First-principles data

non-crystalline Ga-Zn oxide of metal composition Ga:Zn = 2:1, Zn atom (bonded to 5 O; to 6 O without the defect; 3.83 Å from the defect) at an O vacancy holding one H (charge +1; as H on metal; the missing O was bonded to 2 Ga and 2 Zn; nearest metals Ga at 2.2 Å, Zn at 2.4 Å, Ga at 2.4 Å, Zn at 2.6 Å and Ga at 3.5 Å) by LAK on r2SCAN geometries (remark: such values missed their lab check; a learned potential made the glass) → ⁶⁷Zn quadrupolar coupling constant C_Q 20.6 MHz
non-crystalline Ga-Zn oxide of metal composition Ga:Zn = 1:5, Zn atom (bonded to 3 O; to 4 O without the defect; 2.77 Å from the defect) at an O vacancy holding one H (charge +1; as H on metal; the missing O was bonded to 5 Zn; nearest metals Zn at 2.1 Å, Zn at 2.1 Å, Zn at 2.4 Å, Zn at 2.4 Å and Zn at 2.8 Å) by r2SCAN (remark: such values missed their lab check; a learned potential made the glass) → ⁶⁷Zn quadrupolar coupling constant C_Q 51.4 MHz, quadrupole asymmetry parameter η 0.14
non-crystalline In-Zn oxide of metal composition In:Zn = 1:3, Zn atom (bonded to 4 O at 1.88 to 2.13 Å), defect-free, quenched sample 5 by r2SCAN with semicore states (remark: such values missed their lab check; a learned potential made the glass) → ⁶⁷Zn quadrupolar coupling constant C_Q 26.6 MHz
non-crystalline Ga-Zn oxide of metal composition Ga:Zn = 1:2, Zn atom (bonded to 5 O; 3.89 Å from the defect) at an O vacancy holding one H (charge +1; as H on metal; the missing O was bonded to 3 Ga; nearest metals Ga at 1.8 Å, Ga at 1.9 Å, Ga at 2.5 Å, Zn at 3.4 Å and Zn at 3.6 Å) by HSE06 on r2SCAN geometries (remark: such values missed their lab check; a learned potential made the glass; includes a lasting rearrangement of the glass) → ⁶⁷Zn quadrupolar coupling constant C_Q 27.5 MHz
non-crystalline In-Zn oxide of metal composition In:Zn = 1:5, Zn atom (bonded to 4 O at 1.96 to 2.19 Å), defect-free, quenched sample 6 by LAK on r2SCAN geometries (remark: such values missed their lab check; a learned potential made the glass) → ⁶⁷Zn quadrupolar coupling constant C_Q -14.9 MHz
non-crystalline In-Zn oxide of metal composition In:Zn = 1:2, Zn atom (bonded to 4 O; 3.26 Å from the defect) at an O vacancy (charge 0; the missing O was bonded to 2 In and 2 Zn; nearest metals Zn at 2.1 Å, Zn at 2.2 Å, In at 2.3 Å, In at 2.6 Å and Zn at 3.3 Å) by LAK on r2SCAN geometries (remark: such values missed their lab check; a learned potential made the glass) → ⁶⁷Zn quadrupolar coupling constant C_Q 29.3 MHz
a-InGaZnO (In:Ga:Zn = 1:4:1), Zn atom (bonded to 4 O; 2.70 Å from the defect) at interstitial H (charge -1; as a hydroxyl; nearest metals Ga at 2.5 Å, Zn at 2.7 Å, In at 2.7 Å, Ga at 3.0 Å and In at 3.0 Å) by r2SCAN (remark: such values missed their lab check; a learned potential made the glass; it may ionize in a larger cell; metals trap two of the electrons, and in HSE06 such forms are almost never as stable as charge +1; includes a lasting rearrangement of the glass) → ⁶⁷Zn quadrupolar coupling constant C_Q 34.4 MHz, quadrupole asymmetry parameter η 0.29
a-InGaZnO (In:Ga:Zn = 1:1:4), Zn atom (bonded to 4 O; 3.31 Å from the defect) at an O vacancy with one H 3.4 Å away (charge -1; as H on metal; the missing O was bonded to 1 Ga and 2 Zn; the metals nearest to the vacant site are Zn at 1.6 Å, Zn at 1.7 Å, Zn at 2.1 Å, Zn at 2.2 Å and Zn at 3.3 Å) by LAK on r2SCAN geometries (remark: such values missed their lab check; a learned potential made the glass; it may ionize in a larger cell; metals trap two of the electrons, and in HSE06 such forms are almost never as stable as charge +1; includes a lasting rearrangement of the glass) → ⁶⁷Zn quadrupolar coupling constant C_Q 21.3 MHz
non-crystalline Ga-Zn oxide of metal composition Ga:Zn = 1:1, Zn atom (bonded to 4 O; 3.49 Å from the defect) at an O vacancy (charge +2; the missing O was bonded to 1 Ga and 3 Zn; nearest metals Ga at 2.2 Å, Zn at 2.7 Å, Zn at 2.8 Å, Zn at 2.8 Å and Zn at 3.1 Å) by HSE06 on r2SCAN geometries (remark: such values missed their lab check; a learned potential made the glass; includes a lasting rearrangement of the glass) → ⁶⁷Zn quadrupolar coupling constant C_Q 16.9 MHz
amorphous InGaZnO4 (cooled at 3 K/ps), Zn atom (bonded to 4 O and 1 H; to 4 O without the defect; 1.84 Å from the defect) at an O vacancy with one H 3.4 Å away (charge -1; as H on metal; the missing O was bonded to 2 Ga and 2 Zn; the metals nearest to the vacant site are Zn at 1.3 Å, Zn at 1.6 Å, Ga at 2.3 Å, In at 2.8 Å and Ga at 3.2 Å) by LAK on r2SCAN geometries (remark: such values missed their lab check; a learned potential made the glass; it may ionize in a larger cell; metals trap two of the electrons, and in HSE06 such forms are almost never as stable as charge +1) → ⁶⁷Zn quadrupolar coupling constant C_Q -10.4 MHz
a-InGaZnO (In:Ga:Zn = 1:3:6), Zn atom (bonded to 4 O; 2.42 Å from the defect) at interstitial H (charge -1; as a hydroxyl; nearest metals Zn at 2.4 Å, Ga at 2.4 Å, Ga at 2.6 Å, Ga at 2.8 Å and Zn at 3.1 Å) by HSE06 on r2SCAN geometries (remark: such values missed their lab check; a learned potential made the glass; metals trap two of the electrons, and in HSE06 such forms are almost never as stable as charge +1; the sign means little, as η is near 1) → ⁶⁷Zn quadrupolar coupling constant C_Q -20.2 MHz
amorphous In-Ga-Zn oxide (In:Ga:Zn = 1:2:1), Zn atom (neighbours O at 1.91, 1.94, 2.05 and 2.32 Å; nearest metal Ga at 3.00 Å; 2.55 Å from the defect) at an O vacancy (charge +2; the missing O was bonded to 1 In, 1 Ga and 1 Zn; nearest metals Zn at 2.5 Å, In at 2.8 Å, Ga at 2.9 Å, Ga at 3.2 Å and Zn at 3.3 Å) by HSE06 on r2SCAN geometries (remark: such values missed their lab check; a learned potential made the glass) → ⁶⁷Zn quadrupolar coupling constant C_Q 36.9 MHz, quadrupole asymmetry parameter η 0.81